According to HSE06, Sr₄PtZr₃O₁₂(010) surface (P1̄) (O-terminated, with O and Sr₂PtZrO₂ beneath, from the bulk band edges) has an E_vac − E_VBM of 6.31 eV.

At the HSE06 level, MgZr₂O₅(110) surface (Cmcm) (terminated by 2 O, with O beneath, from the bulk band edges) shows an E_vac − E_VBM of 7.80 eV.

Measurements on MoTe2 (P63/mmc) find an ionisation energy of 4.9 eV ((0001) face, photoemission). At the HSE06 level, MoTe₂(0001) surface (P6̄m2) (Te-terminated, with Mo, Te, Te, Mo, Te and Te beneath, from the bulk band edges) shows an E_vac − E_VBM of 5.12 eV.

According to HSE06, K₆Na₃AlSb₄(0001) surface (P6₃/mmc) (terminated by a half-occupied layer of Sb, with 3 K beneath, from the bulk band edges) has an E_vac − E_VBM of 2.94 eV.

According to r2SCAN, AgGaS₂(100) surface (Pna2₁) (S-terminated, with Ag beneath, from the bulk band edges) has an E_vac − E_VBM of 6.31 eV.

At the r²SCAN+rVV10 level, Sn₅Se₄(101̄) surface (P2₁/c) (Se-terminated, with Sn, Sn and Sn beneath, from the bulk band edges) shows an E_vac − E_VBM of 4.78 eV.

According to r2SCAN, RbPbIO₆(101̄0) surface (P6₃22) (terminated by Pb (out of PbI), with 2 O, 2 O, I (out of PbI) and 2 O beneath, from the bulk band edges) has an E_vac − E_VBM of 6.53 eV.

At the HSE06 level, Te₂SeO₇(100) surface (Pmn2₁) (terminated by O (out of TeO), with Te (out of TeO), O, SeO₃, O, TeO, TeO and O beneath, from the bulk band edges) shows an E_vac − E_VBM of 7.64 eV.

According to HSE06, Ga₄SnO₈(201̄) surface (C2/m) (O-terminated, with Ga beneath, from the bulk band edges) has an E_vac − E_VBM of 9.88 eV.

At the r²SCAN+U level, Ba₂MnTaO₆(101) surface (I4/mmm) (terminated by a half-occupied layer of Mn, with BaO₂ beneath, from the bulk band edges) shows an E_vac − E_VBM of 3.83 eV.

According to HSE06, AlGeTe₃(0001) surface (P3̄1m) (terminated by 3 Te, with Ge beneath, from the bulk band edges) has an E_vac − E_VBM of 5.70 eV.

According to r2SCAN, Ge₅Si₁₁(100) surface (Cm) (Ge₂Si₂-terminated, with GeSi₃ and GeSi₃ beneath, from the bulk band edges) has an E_vac − E_VBM of 4.87 eV.

According to HSE06, KSmS₂(101̄4) surface (R3̄m) (S-terminated, with KSm beneath, from the bulk band edges) (remark: 4f levels left out) has an E_vac − E_VBM of 5.45 eV.

According to r2SCAN, NiGaCr₄Se₈(100) surface (F4̄3m) (terminated by a half-occupied layer of Ni, with Cr₂Se₄ beneath, from the bulk band edges) has an E_vac − E_VBM of 5.32 eV.

According to HSE06, CsCu₃S₂(101̄3) surface (P3̄m1) (terminated by a half-occupied layer of CsCu₂, with S beneath, from the bulk band edges) has an E_vac − E_VBM of 5.20 eV.

At the HSE06 level, MgZrN₂(101) surface (I4₁/amd) (MgN-terminated, with ZrN beneath, from the bulk band edges) shows an E_vac − E_VBM of 4.65 eV.

According to HSE06, Sr₂LaTa₃O₁₁(100) surface (Immm) (Sr₂LaTa₃O₁₁-terminated, with Sr₂LaTa₃O₁₁ beneath, from the bulk band edges) has an E_vac − E_VBM of 6.19 eV.

At the r2SCAN level, Al₂GeS(110) surface (I4̄2d) (Al₂GeS-terminated, with Al₂GeS beneath, from the bulk band edges) shows an E_vac − E_VBM of 5.33 eV.

At the r²SCAN+U level, La₃MoO₇(010) surface (P2₁2₁2₁) (O-terminated, with O (out of 3 O), a half-occupied layer of La₂Mo₂, 2 O (out of 3 O), La₄O₆, O, 3 O and La₂Mo₂ beneath, from the bulk band edges) shows an E_vac − E_VBM of 4.36 eV.

At the r2SCAN level, CsH₃P₂O₆(010) surface (P1̄) (terminated by H (out of CsH), with a half-occupied layer of H₂O₂ and O beneath, from the bulk band edges) shows an E_vac − E_VBM of 7.66 eV.

At the HSE06 level, cubic CsGeBr₃(310) surface (Pm3̄m) (terminated by a half-occupied layer of CsGeBr, with 2 Br beneath, from the bulk band edges) shows an E_vac − E_VBM of 4.20 eV.

According to HSE06, the (110) surface of Mg3MoN4 (Pmn21) (ending in Mg over N and Mg, from the bulk band edges) has an E_vac − E_VBM of 5.32 eV.

At the HSE06 level, K₂Sn₂O₃(110) surface (I2₁3) (terminated by a half-occupied layer of O, with O and K₂Sn₂ beneath, from the bulk band edges) shows an E_vac − E_VBM of 3.88 eV.

According to HSE06, In₄AsP₃(110) surface (P4̄3m) (In₂P₂-terminated, with In₂AsP beneath, from the bulk band edges) has an E_vac − E_VBM of 5.49 eV.